Task: estimate the evGW0 result for Y₃SbO₇ in Cmcm.
Answer: theoretical E_gap 5.78 eV

Q: What does r2SCAN+rVV10 give for the monoclinic Ba₃As₁₄(010)/orthorhombic MgGeN₂(100) interface?
A: The ideal work of separation (W_sep) is 0.929 J/m2, the shortest interatomic distance across the interface is 1.85 Å and the interfacial dipole energy is 0.498 eV.